DFT results

Within r2SCAN meta-GGA, CoSe (space group P63/mmc) (at 8 GPa) is found to have a mean density of states in a window of roughly ±0.2 eV centred on E_F of 0.710 states/eV per atom and a mean magnitude of the group velocity on the Fermi surface of 3.074 10⁵ m/s.